Calculated properties

Formula  Space group  Case  Theory  Remark  Result
Si(111), with one H on each top Si atom, then modified (H replaced by Br: 2.6 per nm²)  -  recoil ejection of Br from the surface, kick along the outward normal to the Br atom, which has 1 Br-Si bond to the surface and is outermost, 1.15 nm² cell at 0 K  PBEsol on r2SCAN geometries  the same calculation in r2SCAN missed its lab check on differences between elements' cohesive energies  neutral Br removal energy at frozen geometry 3.88 eV
adlayer of hfac on Cu(111)  -  1.41 nm² cell, hfac: hexafluoroacetylacetonate  RPBE//rev-vdW-DF2  not checked against measurements  ⟨ΔEf⟩ per adsorbate at 0.7 nm⁻² vs. H₂O(g), CH₄(g), HF(g), H₂(g) 12.20 eV; ⟨ΔEf⟩ per adsorbate at 2.1 nm⁻² vs. H₂O(g), CH₄(g), HF(g), H₂(g) 12.20 eV; ⟨ΔEf⟩ per adsorbate at 2.8 nm⁻² vs. H₂O(g), CH₄(g), HF(g), H₂(g) 12.42 eV; ⟨ΔEf⟩ per adsorbate at 3.5 nm⁻² vs. H₂O(g), CH₄(g), HF(g), H₂(g) 13.04 eV
the gas-phase reaction PMe2(NiPr2) → PMe2 + NiPr2  -  -  a collision-limit estimate on ωB97M-V//PBE0-D3(BJ)  not checked against measurements  log10 of an upper bound on the high-pressure rate constant in s⁻¹ at 200 °C -11.7; log10 of an upper bound on the high-pressure rate constant in s⁻¹ at 300 °C -6.1; log10 of an upper bound on the high-pressure rate constant in s⁻¹ at 400 °C -2.2
monoclinic ZrO₂  P2₁/c  Zr interstitial, charge +1, spin 1/2, about C1 symmetry, nucleus: Zr with 7 O at 2.13 to 2.44 Å and 2 Zr at 2.57 to 2.76 Å, part of the defect and with the most spin  DD-PBE0 on HSE06 geometries  not checked against measurements  ⁹¹Zr quadrupole coupling constant CQ -52.6 MHz
(101) surface of α-cristobalite SiO₂ with a single-silanol density of 4.9 nm⁻²  -  O atom (in Cl2HHfO2; bonded to O and Hf; accepting an H bond from O) of the adsorbed product of the step O-HfCl3* + H2O2 → O-HfCl2(OOH)* + HCl (earlier: HfCl4 binds at O-H and loses Cl as HCl), adsorbed at a surface density of 0.61 × 10¹⁴ per cm²  HSE06 ΔSCF on r2SCAN+rVV10 geometries  its lab check passed, but had no case like this; the product may have lower forms; less sure, as electrons probably drifted into a level that the hole pulls down  O 1s BE (vs. E_vac of the adsorbate-free surface, one-point calibration to experiment) 539.27 eV; O 1s core-level shift with respect to the substrate line 1.32 eV
adsorbate-free Ru(0001)  -  C atom (in C9H9O3Ru; bonded to O and Ru; one of 3 alike) of the adsorbed product of the step Ru(dmbd)(CO)3 → C9H9O3Ru* + H* (Ru(dmbd)(CO)3 dissociates at a C-H bond of one of the diene's methyls; dmbd = 2,3-dimethylbutadiene), adsorbed at a surface density of 0.99 × 10¹⁴ per cm²  r2SCAN on r2SCAN+rVV10 geometries  the product may have lower forms; a charge-transfer final state, so the main line may lie higher  C Bader charge (core-hole state, incl. hole charge) 0.32 e; ΔN_Bader of the adsorbate (core-hole state minus ground state, overestimates charge transfer) 0.90
Ga dangling bond (backed by three N) with added F near the interface of SiO2 on the polar faces of GaN  -  interface 1 (SiO₂ on Ga-polar GaN(0001)), 0.7 Å into the GaN  DFT-HSE06  one site in one model; the site was built around H, so may be tight; a lower structure may be missing; an unsure charge correction; not checked against measurements  binding energy (positive if bound) relative to interstitial F 4.9 Å into the GaN (Fermi level at the VBM of GaN) -0.27 eV
InGaZnO₄ in the amorphous phase  -  O atom (of a hydroxyl; neighbours Ga at 1.88 Å (which has 4 O), Zn at 2.28 Å (5 O), In at 2.31 Å (3 O); H at 1.021 Å; 1.02 Å from the defect) at interstitial H (charge -1; as a hydroxyl; nearest metals Ga at 2.3 Å, Ga at 2.5 Å, Zn at 2.8 Å, In at 2.9 Å and In at 3.0 Å)  LAK ΔSCF on r2SCAN geometries  a learned potential made the glass; it may ionize in a larger cell; metals trap two of the electrons, and in HSE06 such forms are almost never as stable as charge +1; includes a lasting rearrangement of the glass; without the cell's charged background, about 0.2 eV higher per unit of positive charge  O 1s core-level shift (CLS) from the mean O binding energy in the pristine film 1.16 eV